Simulation summary

- AgCdF3 in Pm-3m, No. 221: RS-DDH calculated minimum vertical band gap 6.004 eV
- Ti5Ru3 in Im-3m, No. 229: PBEsol lowest optical-branch frequency at the BZ center (negative for an imaginary mode) 162.2 cm^-1
- Zr3TaMo8 in R3m, No. 160: r2SCAN electronic density of states near the Fermi level (within about 0.4 eV) 0.573 states/eV per atom
- CH3Br in P2_1/c, No. 14: PET-OMat-S+D3(BJ) (machine-learned potential) mean atomic volume 13.7 Å³ per atom
- CaGaPb in P6_3/mmc, No. 194: OFR2 electronic density of states near the Fermi level (within about 0.4 eV) 0.134 states/eV per atom
- TiCoSi in Pnma, No. 62, +1% uniaxial strain along [100]: r2SCAN calculated band gap 0.00 eV
- MgSiS3 in C2/c, No. 15: r2SCAN ρ 2.477 g/cc, average distance from each atom to its closest neighbor 2.189 angstrom, lattice parameter a 11.87 angstrom, unit cell dimension b 11.12 angstrom, c lattice constant 6.204 angstrom, β (conventional cell) 103.2 deg
- TiPt2Al in P4/mmm, No. 123: PBEsol K_0 212 GPa
- CdGeO3 in R-3c, at 5 GPa: LDA directional harmonic mean hole mass ⟨1/m_h*⟩⁻¹ 1.886 m₀
- LuVNO in P4/mmm, +4.5% biaxial strain in the (001) plane: r2SCAN mean atomic volume 12.7 Å³ per atom
- HgZn2SeTe2 in C222, No. 21: MACE-MPA-0 (machine-learned potential) enthalpy of formation -0.29 eV per atom
- SrBr2 in P63/mmc: vdW-DF3-opt2 enthalpy of formation -2.30 eV per atom [observed: SrBr2 (P4/n): formation enthalpy -717.6 kJ/mol (298 K)]
- NaHgTe in C2/m: r2SCAN K_0 12 GPa
- NdOAt in P4/nmm: r²SCAN+D3(BJ) net spin moment 1.00 μB per atom
- C2N2S3 in Pnma: r²SCAN+D3(BJ) calculated band gap 2.67 eV
- Al2B2P3Sb in P3m1, No. 156, on the lattice of Al2B2P3As: HSE06 calculated band gap 0.00 eV